First-principles data

crystal & symmetry & system & theory & remark & result & lab value \\
\hline
Ga$_{4}$Al$_{2}$P$_{3}$As$_{3}$ & Cm, #8 & - & MACE-MPA-0 (machine-learned potential) & - & formation energy -0.44 eV per atom & - \\
CsTlClBr(110) & P4mm, #99 & 13.7 Å thick film & PET-OMAD-S (machine-learned potential) & - & surface energy 0.07 J/m² & - \\
PdPtGeSi & Pmn2$_{1}$, #31 & - & WC & doubtful: it includes the strain energy of another functional's geometry & energy of mixing from Pd2GeSi and Pt2GeSi in the Pmn21 structure -19.38 meV/atom & - \\
PtSTe & P3m1 & (11-20) surface, 7.7 Å film & LDA & - & work function 5.31 eV & - \\
BN & P-6m2 & sheet, 3 layers & rev-vdW-DF2 & - & cleavage energy 0.38 J/m² & - \\
cubic diamond (carbon) & - & (111)-oriented surface, 10.3 Å slab, dangling bonds saturated with H & PBE & - & ionization potential 3.59 eV & - \\
α-CdSO4 & Pmn21 & (100) surface, 6.5 Å film & r2SCANh+D4 & - & ionization potential 8.59 eV & - \\
Ga$_{3}$AsN$_{2}$(110) & Cmc2$_{1}$, #36 & 10.3 Å thick film & r²SCAN & - & electron affinity 4.08 eV & - \\
GeSi$_{2}$C$_{2}$Sn(100) & Imm2, #44 & 4.7 Å thick film & PBEsol & - & surface energy 1.77 J/m² & - \\
Sc$_{2}$O$_{3}$ (scandium(III) oxide) & R$\bar{3}$, #148 & (11$\bar{2}$0)-oriented surface, 10.7 Å thick film & MACE-MPA-0 (machine-learned potential) & - & surface energy 1.33 J/m² & - \\
HfGeO$_{4}$ (hafnium germanate) & P2$_{1}$/c, #14 & - & MACE-MPA-0+D3(BJ) (machine-learned potential) & - & formation energy -2.76 eV per atom & - \\
HfZr$_{3}$O$_{8}$ & P1, #1 & - & PBEsol & - & bulk modulus 212 GPa & - \\
CsI (caesium iodide) & - & (001)-cut slab, roughly 8 Å in thickness, outermost Cs sites occupied by K & r²SCAN & - & electron affinity 1.48 eV & - \\
Ti$_{2}$CrN$_{3}$ & Immm, #71 & - & PW91 & doubtful: it includes the strain energy of another functional's geometry & formation energy -1.57 eV per atom & - \\
SnSiO$_{4}$ & Cmmm, #65 & neutral vacant O site (4-fold site), biaxially strained by +1.5% in the (010) plane (tetragonal {110}), cell of 24 atoms & LDA & - & calculated widest gap near the Fermi level 1.890 eV; calculated gap between filled and empty levels 1.890 eV & - \\
Tl$_{2}$Ti$_{2}$AsPSe$_{10}$ & Cm, #8 & 2D slab, 1L & r2SCAN+rVV10 & - & ionization potential 5.94 eV & - \\
Hf$_{4}$ZrS$_{10}$ & C2/m, #12 & 2D slab, layer count 2 & LDA & - & electron affinity 5.46 eV & - \\
CoNiAs$_{2}$ & Pmma, #51 & - & LAK & doubtful: it includes the strain energy of another functional's geometry & formation energy -0.06 eV per atom & - \\
BGaAlP3 & Imm2 & (010) surface, 7.2 Å film & PBEsol & - & electron affinity 4.89 eV & - \\
Sc$_{2}$Pt$_{3}$Si$_{2}$ & - & (010)-cut slab, ~13 Å thick & PBEsol & - & lattice constant a 4.027 Å; lattice constant b 6.329 Å; mean distance to the nearest neighbour 2.523 Å; height between the outermost atoms 11.45 Å & - \\
Ti$_{3}$AlN$_{4}$ & P$\bar{4}$3m, #215 & - & PBE & doubtful: it includes the strain energy of another functional's geometry & formation energy -1.29 eV per atom & - \\
willemite-II trisilicon tetranitride & - & Al dopant on a Si site, site fraction 1/12 & PBEsol & - & calculated widest gap near the Fermi level 3.847 eV; calculated gap between filled and empty levels 0.000 eV & undoped Si3N4 (amorphous): band gap 4.8 eV (photoelectron spectroscopy) \\
Cd$_{2}$ZnS$_{2}$Se & P3m1, #156 & Ga dopant on a Zn site, site fraction 1/4 & PBE & doubtful & net spin moment of the cell 0.109 μB; largest spin moment on one atom 0.030 μB & - \\
AgCuAl2O4 & P-6m2 & (11-20) surface, 4.4 Å film & PBE & - & electron affinity 3.63 eV & - \\
GeSi$_{3}$O$_{8}$ & C2, #5 & neutral F in an interstitial position, simulation box of 24 atoms & HSE06@PBE & - & calculated widest gap near the Fermi level 5.508 eV; calculated gap between filled and empty levels 0.943 eV; net spin moment of the cell 1 μB; largest spin moment on one atom 0.212 μB & - \\
Mg$_{3}$ZnO$_{4}$ & R$\bar{3}$m, #166 & neutral vacant Zn site, simulation box of 32 atoms & LDA & - & mean outward shift of the defect site's first shell of neighbours 0.076 Å; largest shift of a host atom 0.097 Å & - \\
cubic perovskite potassium trifluoronickelate & - & - & r²SCAN & - & volume 12.9 Å³ per atom & - \\
Al$_{3}$In & I4/mmm, #139 & - & PBE & - & density of states within about 0.4 eV of the Fermi level 0.420 states/eV per atom & - \\
PtS2 & P-3m1 & sheet, 4 layers & LDA (VWN) & - & calculated smallest direct gap 0.914 eV & - \\
Ti2VSnS4Se4 & - & sheet & PBE & - & largest spin moment on one atom 1.057 μB & - \\
Co$_{3}$Pd$_{4}$(100) & C2/m, #12 & 10.5 Å thick film & PBEsol & - & net magnetic moment 1.02 μB per atom & - \\
Nb (niobium metal) & - & (001)-cut slab, roughly 10 Å in thickness, outermost Nb sites occupied by Ti & PBEsol & - & work function 3.41 eV & - \\